Computed values

[harmonic transition-state theory on optB88-vdW//rev-vdW-DF2] formation of CH3* and OH* from CH3OH* on molybdenum (110) precovered with CH2CHCHCH2 at an areal density of 1.8 × 10¹⁴ cm⁻², surface cell area 1.12 nm² (remark: the same calculation in rev-vdW-DF2 missed its lab check on clean surfaces' barriers; the layer has a lower arrangement that the search missed): log10 k_fwd (s⁻¹) at 200 °C = 5.0, log10 k_fwd (s⁻¹) at 300 °C = 6.6, log10 k_fwd (s⁻¹) at 400 °C = 7.7, log₁₀(k_−1/s⁻¹), reverse step, per site with θ = 1 for each reacting adsorbate, T = 300 °C = -10.1